Computed values

With PBEsol, we obtain for an As<sub>P</sub> center in ZrFe<sub>4</sub>P<sub>2</sub> (P4<sub>2</sub>/mnm, #136) (1 in 8) a lattice constant a of 6.814 Å, a lattice constant c of 3.577 Å, a mean distance from the doped site to its 6 nearest neighbours of 2.323 Å and a change in volume per atom of 2.026 %.

With r2SCAN, we obtain for an Al<sub>Si</sub> center in CdSiAs<sub>2</sub> (P-4m2, #115) (1 in 8) a density of states within about 0.4 eV of the Fermi level of 0.247 states/eV per atom.

Calculations on Hf<sub>8</sub>Al (001) (I4/mmm, #139) (4.3 Å film) with MS-PBEl (remark: doubtful: it includes the strain energy of another functional's geometry) yield a surface energy of 1.60 J/m².

Calculations on a neutral V<sub>Sn</sub> center (4-fold site) in Sr<sub>2</sub>AuZn<sub>4</sub>Sn<sub>3</sub> (P-4m2, #115) (30-atom cell) with PBEsol yield a density of states within about 0.4 eV of the Fermi level of 0.384 states/eV per atom.

With r²SCAN+SOC, we obtain for a Sb<sub>Ta</sub> center in 211 MAX phase Ta<sub>2</sub>AlC (1 in 16) a substitution energy of 5.31 eV.

Calculations on ZrIrSb (P-42m, #111) with r2SCAN yield a density of states within about 0.4 eV of the Fermi level of 0.246 states/eV per atom, a shear modulus (Hill average) of 65.45 GPa, a Young's modulus (Hill average) of 171.3 GPa, an elastic constant C11 of 246.9 GPa, an elastic constant C12 of 101.6 GPa and an elastic constant C13 of 100.8 GPa.

With optB88-vdW, we obtain for Li<sub>5</sub>NBr<sub>2</sub> (010) (Immm, #71) (6.0 Å film) an ionization energy of 4.57 eV.

Calculations on a neutral Ge-on-Te antisite (next to 3 Ag and 3 Sb) in Ag4GeSb3Te8 (R-3m) (32-atom cell) with r²SCAN+SOC yield a density of states within about 0.4 eV of the Fermi level of 0.339 states/eV per atom.

Calculations on CaAuSb (10-10) (P6<sub>3</sub>mc, #186) (8.1 Å film) with HSE06 yield a calculated band gap of 0.88 eV.

Calculations on La<sub>4</sub>Fe<sub>2</sub>AlGaC<sub>2</sub> (I4/mmm, #139) with r2SCAN yield a density of 5.948 g/cm³, a mean distance to the nearest neighbour of 2.491 Å, a lattice constant a of 7.673 Å, a lattice constant c of 7.474 Å, a mean distance from Ga to its 8 nearest neighbours of 3.294 Å and a mean distance from Al to its 8 nearest neighbours of 3.294 Å.

Calculations on a neutral Pt<sub>Ta</sub> center (site 1 of 2) in TaPt (Pmma, #51) (24-atom cell) with r2SCAN yield a mean outward shift of the defect site's first shell of neighbours of -0.001 Å and a largest shift of a host atom of 0.090 Å.

Calculations on a neutral Mg<sub>Ca</sub> center in CaMg<sub>2</sub>Rh (Pnma, #62) (32-atom cell) with AM05 yield a density of states within about 0.4 eV of the Fermi level of 0.484 states/eV per atom.

Calculations on Mn substituting for Pd (10-fold site) in a sheet of Pd5SnSe2 (1 in 20) with r²SCAN+rVV10 (remark: doubtful) yield a work function of 4.99 eV.

Calculations on SrCa2YPd (P4/mmm) with r2SCAN yield a density of states within about 0.4 eV of the Fermi level of 0.855 states/eV per atom.

With r2SCAN, we obtain for a Br<sub>S</sub> center (site 1 of 3) in wurtzite-stannite Cu<sub>2</sub>CdSnS<sub>4</sub> (1 in 16) a substitution energy of 0.65 eV.

Calculations on a neutral Vac<sub>O</sub> center (site 1 of 3) in V<sub>3</sub>O<sub>7</sub> (Pmmn, #59) (40-atom cell) with r²SCAN+D3(BJ) yield a net spin moment of the cell of 6 μB and a largest spin moment on one atom of 1.171 μB.

Calculations on a neutral N<sub>i</sub> center in In<sub>6</sub>NP<sub>5</sub> (Pmm2, #25) (24-atom cell) with HISS yield a calculated widest gap near the Fermi level of 0.750 eV, a calculated gap between filled and empty levels of 0.750 eV, a net spin moment of the cell of 1 μB and a largest spin moment on one atom of 0.239 μB.

Calculations on NiTl<sub>6</sub> (P4/mmm, #123) with r2SCAN yield a density of states within about 0.4 eV of the Fermi level of 0.512 states/eV per atom.

With r2SCAN, we obtain for the (010) surface of Au3In5Sb (Imm2) (13.9 Å film) a mean distance to the nearest neighbour of 2.840 Å, a distance between the film's outermost nuclei of 12.29 Å and a shortest distance between two atoms of 2.781 Å.

Calculations on a nanosheet of PbMn<sub>2</sub>Br<sub>6</sub> (C2/m, #12) (2 layers) with r²SCAN+D3(BJ) yield a mean distance to the nearest neighbour of 2.722 Å, a height between the outermost atoms of 9.711 Å and a mean spacing of the layers of 6.356 Å.

With LDA, we obtain for a nanosheet of CdCl<sub>2</sub> (R-3m, #166) (3 layers) (remark: doubtful) a hole mass (harmonic mean over directions) of 1.042 m_e.

With LDA, we obtain for Cu<sub>2</sub>Ni<sub>4</sub>Pd (Cm, #8) a magnetic moment of 0.28 μB per atom.

Calculations on PtNiAgAl<sub>3</sub> (P3m1, #156) with vdW-DF3-opt1 yield a density of states within about 0.4 eV of the Fermi level of 0.362 states/eV per atom.

With PBEsol, we obtain for pyrite-type MgO<sub>2</sub> (110) (5.1 Å film) a surface energy of 1.89 J/m².